Computed values

With r²SCAN+rVV10 with HSE06 band edges, we obtain for a N substitutional on Te in Y2TeSe2 (space group No. 71) (in the growth limit that most favours this defect) (remark: further charges may be stable) a formation energy (charge 0, Fermi level at VBM) of 3.65 eV and a formation energy (charge -1, Fermi level at VBM) of 3.96 eV.
Calculations on a vanadium vacancy defect in V2O3(SeO3)2 (space group No. 14) (site 4e, (x, y, z) = (0.39, 0.13, 0.63), μ limit with the lowest defect E_form) with r²SCAN+rVV10 with HSE06 band edges yield a formation energy (charge -3, Fermi level at VBM) of 12.73 eV, a formation energy (charge -4, Fermi level at VBM) of 16.08 eV and a formation energy (charge -5, Fermi level at VBM) of 18.65 eV.
With r²SCAN, we obtain for the (110) facet of L12 titanium trialuminide (outermost layer a half-occupied layer of Al, subsurface TiAl) an electron work function of 4.22 eV.
With r²SCAN, we obtain for the (100) surface of MgZnO2 (space group Pmc21) (ending in MgO over ZnO, from the bulk band edges) an ionization energy of 5.41 eV.
With r²SCAN with HSE06 band edges, we obtain for B on N's site in Sr3BN3 (space group P4/mmm) (site 2g at 0 0 0.34, in the growth that favours it most) (remark: further charges may be stable) a formation energy (charge -1, Fermi level at VBM) of 5.36 eV and a formation energy (charge -2, Fermi level at VBM) of 6.20 eV.
With HSE06, we obtain for a substitutional Au dopant next to a substitutional Bi dopant in c-silicon a (1+/0) CTL above the VBM of 0.24 eV, a donor ionization energy (1+/0) of 0.90 eV, an acceptor ionization energy (0/1-) of 0.71 eV and a (0/1-) CTL below the CBM of 0.43 eV.
With r²SCAN+U+rVV10, we obtain for the (101) facet of C4H12N2O6V2 (space group No. 14) (outermost layer a half-occupied layer of O2H2, subsurface H (out of VCNH), H (out of COH3), COH2 (out of COH3), VCN (out of VCNH), a half-occupied layer of O2H2 and O2H2, from the bulk band edges) an ionization energy of 7.14 eV.
With HSE06, we obtain for a Mg substitutional on Sc next to a Sc vacancy defect in cubic scandium oxide (space group No. 206) a spin magnetic moment in the -1 charge state of 1 μ_B.